Computed values

Ca4O6Pd (R-3c), (11-20) surface plane, terminated by Ca2O2 over Ca, from the bulk band edges / DFT (r2SCAN) / electron affinity 2.15 eV
BaSn2SrZn2 (P-3m1), (0001) surface plane, terminated by half a layer of Sr over ZnSn / DFT (r2SCAN) / workfunction 1.64 eV